DFT results

Task: estimate the DD-PBE0 on HSE06 geometries result for the V_O–S_O complex in m-HfO2 (charge -1, spin 1/2, on the O site with 3 Hf at a mean 2.08 Å and the O site with 3 Hf at a mean 2.08 Å, about C1 symmetry, nucleus: Hf with 6 O at 2.04 to 2.31 Å and 1 S at 2.40 Å, 4.46 Å from the atom with the most spin) (remark: hardly checked against measurements for such a metal; this charge is never the stable one; the orbital term is left out, and may be large; the isotropic part lacks core polarization).
Answer: isotropic ¹⁷⁷Hf hyperfine coupling a 24.2 MHz and axial ¹⁷⁷Hf hyperfine coupling b (A∥ = a + 2b) 1.34 MHz

Q: What does HSE06 on r²SCAN geometries give for an O atom (bonded to 1 In and 2 Ga; 3.78 Å from the defect) at an O vacancy holding two H (charge +2; as one H on metal and a hydroxyl; the missing O was bonded to 3 Ga; nearest metals Ga at 2.0 Å, Ga at 2.1 Å, Ga at 2.3 Å, Ga at 2.8 Å and Ga at 3.1 Å) in amorphous indium gallium oxide with an atomic In:Ga ratio of 1:2 (remark: such values missed their lab check; a learned potential made the glass)?
A: The quadrupole coupling C_Q of ¹⁷O is 4.48 MHz.

Task: estimate the r²SCAN on PBEsol geometries result for osmium replacing platinum at the 60-degree (1/2)⟨110⟩ dislocation in Pt [No. 225] (Burgers vector 1/2⟨110⟩, line along ⟨110⟩, glide plane (111), one defect per 8.3 Å of line) (remark: this method missed its lab check in other metals; only the best place tried, as it's hardly bound or is repelled).
Answer: binding energy to the dislocation (positive if they attract) -0.01 eV

Task: estimate the rev-vdW-DF2//r²SCAN+rVV10 result for the removal of one surface atom as Rh(g) on H adsorbed on clean Rh(100), coverage 0.9 nm⁻² (1.15 nm² cell) (remark: not checked against measurements; an upper bound).
Answer: removal energy (at the easiest site found, with any ligands taken from the surface) 6.77 eV